chromium jarosite (KCr3(SO4)2(OH)6)
functional: r2SCAN+U
Vzz(S): -2.03 ×10²¹ V/m²
EFG asymmetry parameter η at the S site: 0.00
size of the S NMR quadrupolar coupling CQ: 3.41 MHz
highest-frequency S NQR line: 1.71 MHz